chalcopyrite MgSnAs$_{2}$ [I$\bar{4}$2d] was studied in r2SCAN+rVV10, where its total magnetic moment per atom equals 0.00 μ_B/atom. Na$_{3}$Cu$_{2}$AuO$_{6}$ [C2/m] was studied in r2SCAN+U, where its total magnetic moment per atom equals 0.00 μ_B/atom. Within r2SCAN+rVV10, ordered Mg$_{0.2}$Cd$_{0.8}$S [I$\bar{4}$] is found to have a total magnetic moment per atom of 0.00 μ_B/atom. RbCuS$_{4}$ [C2/c] was studied in r²SCAN, where its total magnetic moment per atom equals 0.00 μ_B/atom. Within r2SCAN+rVV10, alpha-La$_{2}$S$_{3}$ is found to have a total magnetic moment per atom of 0.00 μ_B/atom. La2BiO2 [Cmce] was studied in r2SCAN+rVV10, where its total magnetic moment per atom equals 0.00 μ_B/atom. Within r2SCAN+U, Co$_{2}$Al$_{2}$GeO$_{8}$ [C2/m] is found to have a total magnetic moment per atom of 0.00 μ_B/atom. Within r2SCAN+rVV10, HgZnAsBr [Pna21] is found to have a total magnetic moment per atom of 0.00 μ_B/atom. Ti$_{2}$Be$_{2}$C$_{3}$ [P$\bar{3}$m1] was studied in r²SCAN, where its total magnetic moment per atom equals 0.00 μ_B/atom. TiSiTe [P-3m1] was studied in optB86b-vdW, where its total magnetic moment per atom equals 0.00 μ_B/atom. Bi2PTeI [R3m] was studied in rev-vdW-DF2, where its total magnetic moment per atom equals 0.00 μ_B/atom. Within r²SCAN, NbV$_{2}$O$_{3}$ [P4/mmm] is found to have a total magnetic moment per atom of 0.00 μ_B/atom. Within r2SCANh, ScNb$_{3}$O$_{6}$ [R$\bar{3}$] is found to have a total magnetic moment per atom of 0.00 μ_B/atom. Within r2SCAN+rVV10, KCuAl2Te4 [I-4] is found to have a total magnetic moment per atom of 0.00 μ_B/atom. Li$_{3}$Ti$_{5}$Co$_{3}$Ni$_{2}$Ge$_{5}$ [C2] was studied in r2SCAN+rVV10, where its total magnetic moment per atom equals 0.00 μ_B/atom. Within r²SCAN, K$_{2}$IrC$_{2}$ [P$\bar{3}$m1] is found to have a total magnetic moment per atom of 0.00 μ_B/atom.